## ordered Sn0.5Ge0.25Si0.25 (P3m1), In(Sn) (next to 4 Ge), 1 in 16
r2SCAN meta-GGA results
lattice constant a: 4.253 Å
lattice constant c: 14.25 Å
mean distance from the doped site to its 4 nearest neighbours: 2.611 Å
change in volume per atom: -0.255 %

## InGaAl4P6 (C222), V(P)⁰ (next to 4 Al), 24-atom cell
DFT-LDA results
remark: doubtful
net spin moment of the cell: 0.481 μB
largest spin moment on one atom: 0.104 μB

## Pb2CSe2 (I-4m2)
PBE+D3(BJ) results
lattice constant a: 3.915 Å
lattice constant c: 16.75 Å

## TiMoC (I-4m2), (100) surface plane, 8.5 Å film
DFT-LDA results
density of states within about 0.2 eV of the Fermi level: 0.820 states/eV per atom